1. Zn2Cd3In2S8 (space group F222): PET-OMAD-S (machine-learned potential) bulk modulus K 49 GPa